compound, case, functional, remark, result
non-crystalline In-Ga oxide of metal composition In:Ga = 1:1, "O atom (bonded to 3 Ga at 1.86 to 1.91 Å), melt-quench model no. 8, without defects", LAK on r2SCAN geometries, such values missed their lab check; a learned potential made the glass, quadrupole coupling C_Q of ¹⁷O 6.12 MHz
a-InGaZnO (In:Ga:Zn = 5:1:6), "O atom (bonded to 3 In and 1 Zn; 3.50 Å from the defect) at an O vacancy with one H 2.0 Å away (charge -1; as H on metal; the missing O was bonded to 1 In, 1 Ga and 1 Zn; the metals nearest to the vacant site are Zn at 1.6 Å, Ga at 1.7 Å, In at 2.3 Å, Zn at 3.4 Å and In at 3.4 Å)", LAK on r2SCAN geometries, "such values missed their lab check; a learned potential made the glass; it may ionize in a larger cell; metals trap two of the electrons, and in HSE06 such forms are almost never as stable as charge +1", quadrupole coupling C_Q of ¹⁷O -2.67 MHz
amorphous In2O3 (a-In2O3), "O atom (bonded to 3 In; to 4 In without the defect; 2.60 Å from the defect) at two interstitial H from a split H2 (charge 0; as one H on metal and a hydroxyl; the metals nearest to either H are In at 1.7 Å, In at 2.7 Å, In at 2.8 Å, In at 2.9 Å and In at 3.2 Å)", r2SCAN meta-GGA, such values missed their lab check; a learned potential made the glass; includes a lasting rearrangement of the glass, quadrupole coupling C_Q of ¹⁷O -3.13 MHz; field-gradient asymmetry η 0.60
non-crystalline In-Zn oxide of metal composition In:Zn = 5:1, "O atom (bonded to 3 In; 3.09 Å from the defect) at interstitial H (charge -1; as H on metal; nearest metals Zn at 1.7 Å, In at 2.2 Å, In at 2.4 Å, Zn at 3.1 Å and In at 3.1 Å)", r2SCAN meta-GGA, such values missed their lab check; a learned potential made the glass; usually not the lowest form at this charge; includes a lasting rearrangement of the glass, quadrupole coupling C_Q of ¹⁷O 4.59 MHz; field-gradient asymmetry η 0.65
amorphous Ga-Zn oxide (Ga:Zn = 1:2), "O atom (bonded to 2 Ga and 1 Zn; to 2 Ga and 2 Zn without the defect; 1.22 Å from the defect) at an O vacancy with one H 2.1 Å away (charge +1; as H on metal; the missing O was bonded to 3 Ga; the metals nearest to the vacant site are Ga at 1.9 Å, Ga at 2.2 Å, Ga at 2.4 Å, Zn at 2.6 Å and Zn at 2.7 Å)", HSE06 on r2SCAN geometries, such values missed their lab check; a learned potential made the glass, quadrupole coupling C_Q of ¹⁷O 5.10 MHz
a-InGaZnO (In:Ga:Zn = 1:4:1), "O atom (bonded to 3 Ga; 3.70 Å from the defect) at interstitial H (charge -1; as H on metal; nearest metals Ga at 1.7 Å, Zn at 1.9 Å, Ga at 2.5 Å, Ga at 2.6 Å and Ga at 3.2 Å)", LAK on r2SCAN geometries, such values missed their lab check; a learned potential made the glass; usually not the lowest form at this charge, quadrupole coupling C_Q of ¹⁷O 4.73 MHz
amorphous In-Ga-Zn oxide (In:Ga:Zn = 3:1:1), "O atom (bonded to 2 In and 1 Zn; 3.44 Å from the defect) at interstitial H (charge +1; as a hydroxyl; nearest metals Ga at 2.4 Å, In at 2.6 Å, In at 2.7 Å, Zn at 2.8 Å and In at 3.0 Å)", LAK on r2SCAN geometries, such values missed their lab check; a learned potential made the glass, quadrupole coupling C_Q of ¹⁷O 5.11 MHz
amorphous InGaZnO4 (cooled at 3 K/ps), "O atom (bonded to 1 In and 2 Ga; 2.94 Å from the defect) at an O vacancy (charge +2; the missing O was bonded to 1 In, 1 Ga and 1 Zn; nearest metals In at 2.1 Å, Ga at 2.4 Å, Zn at 2.7 Å, Ga at 3.6 Å and Ga at 3.7 Å)", LAK on r2SCAN geometries, such values missed their lab check; a learned potential made the glass; includes a lasting rearrangement of the glass, quadrupole coupling C_Q of ¹⁷O 5.19 MHz
amorphous Ga2O3 (a-Ga2O3), "O atom (bonded to 3 Ga; 3.20 Å from the defect) at an O vacancy (charge 0; the missing O was bonded to 3 Ga; nearest metals Ga at 1.4 Å, Ga at 1.7 Å, Ga at 2.3 Å, Ga at 3.0 Å and Ga at 3.6 Å)", HSE06 on r2SCAN geometries, such values missed their lab check; a learned potential made the glass, quadrupole coupling C_Q of ¹⁷O 5.23 MHz
non-crystalline Ga-Zn oxide of metal composition Ga:Zn = 1:1, "O atom (bonded to 2 Ga and 1 Zn; 2.32 Å from the defect) at an O vacancy holding one H (charge -1; as H on metal; the missing O was bonded to 1 Ga and 3 Zn; nearest metals Zn at 1.7 Å, Ga at 1.7 Å, Zn at 1.8 Å, Zn at 2.1 Å and Zn at 3.7 Å)", HSE06 on r2SCAN geometries, such values missed their lab check; a learned potential made the glass; it may ionize in a larger cell; metals trap two of the electrons, quadrupole coupling C_Q of ¹⁷O 5.65 MHz
non-crystalline In-Ga oxide of metal composition In:Ga = 1:2, "O atom (bonded to 1 In and 2 Ga at 1.81 to 2.28 Å) (the lower in coupling of 2 such), melt-quench model no. 8, without defects", LAK on r2SCAN geometries, such values missed their lab check; a learned potential made the glass, quadrupole coupling C_Q of ¹⁷O 4.31 MHz
non-crystalline In-Ga oxide of metal composition In:Ga = 3:1, "O atom (bonded to 2 In and 1 Ga; 3.35 Å from the defect) at an O vacancy (charge +2; the missing O was bonded to 2 In and 1 Ga; nearest metals In at 2.3 Å, Ga at 2.3 Å, In at 2.4 Å, Ga at 3.2 Å and In at 3.4 Å)", LAK on r2SCAN geometries, such values missed their lab check; a learned potential made the glass; includes a lasting rearrangement of the glass, quadrupole coupling C_Q of ¹⁷O 4.89 MHz
amorphous In-Ga-Zn oxide (In:Ga:Zn = 4:1:1), "O atom (bonded to 2 In and 1 Ga; 3.20 Å from the defect) at an O vacancy with one H 3.5 Å away (charge -1; as H on metal; the missing O was bonded to 2 In and 1 Ga; the metals nearest to the vacant site are In at 1.7 Å, In at 1.8 Å, In at 2.1 Å, In at 3.0 Å and In at 3.6 Å)", r2SCAN meta-GGA, "such values missed their lab check; a learned potential made the glass; it may ionize in a larger cell; metals trap two of the electrons, and in HSE06 such forms are almost never as stable as charge +1", quadrupole coupling C_Q of ¹⁷O 4.63 MHz; field-gradient asymmetry η 0.73
amorphous Ga-Zn oxide (Ga:Zn = 5:1), "O atom (bonded to 4 Ga; to 3 Ga without the defect; 3.62 Å from the defect) at an O vacancy with two H 2.7 and 4.2 Å away (charge +2; as one H on metal and a hydroxyl; the missing O was bonded to 3 Ga; the metals nearest to the vacant site are Ga at 2.0 Å, Ga at 2.1 Å, Ga at 2.4 Å, Ga at 2.8 Å and Ga at 3.4 Å)", r2SCAN meta-GGA, such values missed their lab check; a learned potential made the glass, quadrupole coupling C_Q of ¹⁷O 2.30 MHz; field-gradient asymmetry η 0.67
non-crystalline In-Zn oxide of metal composition In:Zn = 1:2, "O atom (bonded to 2 In and 2 Zn; 2.73 Å from the defect) at an O vacancy holding two H (charge 0; as two H on metals; the missing O was bonded to 2 In and 2 Zn; nearest metals In at 2.1 Å, Zn at 2.2 Å, Zn at 2.4 Å, In at 2.8 Å and Zn at 3.0 Å)", LAK on r2SCAN geometries, such values missed their lab check; a learned potential made the glass; includes a lasting rearrangement of the glass, quadrupole coupling C_Q of ¹⁷O 1.99 MHz
a-InGaZnO (In:Ga:Zn = 1:3:2), "O atom (bonded to 3 Ga at 1.83 to 2.02 Å), melt-quench model no. 6, without defects", r2SCAN with semicore states, such values missed their lab check; a learned potential made the glass, quadrupole coupling C_Q of ¹⁷O 3.30 MHz
a-InGaZnO (In:Ga:Zn = 10:1:1), "O atom (bonded to 4 In at 2.11 to 2.17 Å), melt-quench model no. 7, without defects", r2SCAN with semicore states, such values missed their lab check; a learned potential made the glass, quadrupole coupling C_Q of ¹⁷O -1.19 MHz
a-InGaZnO (In:Ga:Zn = 2:1:1), "O atom (bonded to 2 In and 1 Ga; 2.88 Å from the defect) at an O vacancy holding one H (charge -1; as H on metal; the missing O was bonded to 1 In, 1 Ga and 1 Zn; nearest metals Ga at 1.5 Å, In at 1.9 Å, Zn at 2.4 Å, Ga at 3.4 Å and Ga at 3.6 Å)", HSE06 on r2SCAN geometries, "such values missed their lab check; a learned potential made the glass; it may ionize in a larger cell; metals trap two of the electrons, and in HSE06 such forms are almost never as stable as charge +1", quadrupole coupling C_Q of ¹⁷O 5.11 MHz
a-InGaZnO (In:Ga:Zn = 2:1:2), "O atom (bonded to 1 In and 2 Zn; 3.06 Å from the defect) at an O vacancy (charge +2; the missing O was bonded to 2 In and 1 Zn; nearest metals In at 2.3 Å, Zn at 2.6 Å, Zn at 2.8 Å, In at 2.9 Å and Zn at 3.2 Å)", r2SCAN meta-GGA, such values missed their lab check; a learned potential made the glass, quadrupole coupling C_Q of ¹⁷O 5.24 MHz; field-gradient asymmetry η 0.15
non-crystalline In-Ga oxide of metal composition In:Ga = 1:5, "O atom (bonded to 1 In and 2 Ga; 2.80 Å from the defect) at an O vacancy holding one H (charge +1; as H on metal; the missing O was bonded to 1 In and 2 Ga; nearest metals Ga at 1.7 Å, In at 2.1 Å, Ga at 2.3 Å, Ga at 3.2 Å and Ga at 3.4 Å)", HSE06 on r2SCAN geometries, such values missed their lab check; a learned potential made the glass, quadrupole coupling C_Q of ¹⁷O 5.46 MHz
amorphous In-Ga-Zn oxide (In:Ga:Zn = 2:3:1), "O atom (bonded to 2 In and 1 Ga at 1.81 to 2.10 Å), defect-free, quenched sample 3", LAK on r2SCAN geometries, such values missed their lab check; a learned potential made the glass, quadrupole coupling C_Q of ¹⁷O 5.20 MHz
amorphous In-Ga-Zn oxide (In:Ga:Zn = 3:2:1), "O atom (neighbours Ga at 1.81 Å (which has 4 O), In at 2.07 Å (5 O), In at 2.13 Å (6 O); 3.73 Å from the defect) at an O vacancy (charge 0; the missing O was bonded to 2 In, 1 Ga and 1 Zn; nearest metals Ga at 1.5 Å, In at 2.1 Å, In at 2.6 Å, Zn at 2.9 Å and Zn at 3.0 Å)", r2SCAN meta-GGA, such values missed their lab check; a learned potential made the glass, quadrupole coupling C_Q of ¹⁷O 5.37 MHz; field-gradient asymmetry η 0.42
non-crystalline In-Ga oxide of metal composition In:Ga = 2:1, "O atom (bonded to 2 In and 1 Ga at 1.83 to 2.23 Å), melt-quench model no. 7, without defects", r2SCAN with semicore states, such values missed their lab check; a learned potential made the glass, quadrupole coupling C_Q of ¹⁷O 5.32 MHz
amorphous Ga-Zn oxide (Ga:Zn = 2:1), "O atom (of a hydroxyl; neighbours Ga at 1.94 Å (which has 3 O), Zn at 2.10 Å (4 O), Zn at 2.12 Å (4 O); H at 0.971 Å; 0.97 Å from the defect) at interstitial H (charge -1; as a hydroxyl; nearest metals Ga at 2.4 Å, Zn at 2.5 Å, Ga at 2.7 Å, Zn at 2.8 Å and Ga at 2.9 Å)", LAK on r2SCAN geometries, such values missed their lab check; a learned potential made the glass; metals trap two of the electrons; includes a lasting rearrangement of the glass, quadrupole coupling C_Q of ¹⁷O -6.76 MHz; field-gradient asymmetry η 0.65
a-InGaZnO (In:Ga:Zn = 5:1:3), "O atom (neighbours Zn at 1.92 Å (which has 4 O), Zn at 2.06 Å (4 O), In at 2.13 Å (5 O), In at 2.37 Å (6 O); 2.03 Å from the defect) at an O vacancy (charge +2; the missing O was bonded to 1 In and 3 Zn; nearest metals Zn at 2.2 Å, In at 2.2 Å, Zn at 2.3 Å, Zn at 2.3 Å and In at 2.8 Å)", r2SCAN meta-GGA, such values missed their lab check; a learned potential made the glass, quadrupole coupling C_Q of ¹⁷O 2.11 MHz; field-gradient asymmetry η 0.21
non-crystalline In-Zn oxide of metal composition In:Zn = 1:5, "O atom (bonded to 1 In and 3 Zn; 3.26 Å from the defect) at interstitial H (charge +1; as a hydroxyl; nearest metals Zn at 2.4 Å, Zn at 2.5 Å, Zn at 2.5 Å, Zn at 2.6 Å and Zn at 2.6 Å)", HSE06 on r2SCAN geometries, such values missed their lab check; a learned potential made the glass; includes a lasting rearrangement of the glass, quadrupole coupling C_Q of ¹⁷O -3.11 MHz
a-InGaZnO (In:Ga:Zn = 1:1:2), "O atom (bonded to 2 In, 1 Ga and 1 Zn; 2.94 Å from the defect) at an O vacancy (charge +2; the missing O was bonded to 1 Ga and 3 Zn; nearest metals Zn at 2.2 Å, Zn at 2.3 Å, Zn at 2.3 Å, Ga at 2.7 Å and Zn at 3.2 Å)", LAK on r2SCAN geometries, such values missed their lab check; a learned potential made the glass, quadrupole coupling C_Q of ¹⁷O -3.14 MHz
a-InGaZnO (In:Ga:Zn = 1:1:4), "O atom (bonded to 2 Ga and 1 Zn; 2.81 Å from the defect) at an O vacancy (charge +2; the missing O was bonded to 1 In, 1 Ga and 2 Zn; nearest metals Zn at 2.6 Å, In at 2.6 Å, Ga at 2.7 Å, Zn at 2.8 Å and Ga at 3.2 Å)", HSE06 on r2SCAN geometries, such values missed their lab check; a learned potential made the glass, quadrupole coupling C_Q of ¹⁷O -5.24 MHz
non-crystalline Ga-Zn oxide of metal composition Ga:Zn = 1:5, "O atom (bonded to 1 Ga and 3 Zn; to 1 Ga and 2 Zn without the defect; 2.89 Å from the defect) at an O vacancy holding one H (charge +1; as H on metal; the missing O was bonded to 4 Zn; nearest metals Zn at 1.6 Å, Zn at 2.0 Å, Zn at 2.1 Å, Zn at 2.9 Å and Zn at 3.5 Å)", LAK on r2SCAN geometries, such values missed their lab check; a learned potential made the glass, quadrupole coupling C_Q of ¹⁷O 3.58 MHz
amorphous In-Ga-Zn oxide (In:Ga:Zn = 2:1:3), "O atom (bonded to 1 In, 1 Ga and 2 Zn; 2.95 Å from the defect) at an O vacancy (charge 0; the missing O was bonded to 2 In and 1 Zn; nearest metals Zn at 1.3 Å, In at 2.1 Å, In at 2.2 Å, Ga at 2.9 Å and Ga at 3.0 Å)", r2SCAN meta-GGA, such values missed their lab check; a learned potential made the glass, quadrupole coupling C_Q of ¹⁷O 2.00 MHz; field-gradient asymmetry η 0.58
amorphous In-Zn oxide (In:Zn = 1:1), "O atom (bonded to 3 In and 1 Zn at 1.99 to 2.24 Å), defect-free, quenched sample 5", r2SCAN with semicore states, such values missed their lab check; a learned potential made the glass, quadrupole coupling C_Q of ¹⁷O 3.88 MHz
amorphous In-Ga-Zn oxide (In:Ga:Zn = 1:3:6), "O atom (bonded to 4 Zn; 2.52 Å from the defect) at an O vacancy (charge 0; the missing O was bonded to 1 Ga and 2 Zn; nearest metals Zn at 1.3 Å, Ga at 1.6 Å, Ga at 2.8 Å, Zn at 2.9 Å and Zn at 3.4 Å)", HSE06 on r2SCAN geometries, such values missed their lab check; a learned potential made the glass, quadrupole coupling C_Q of ¹⁷O 2.35 MHz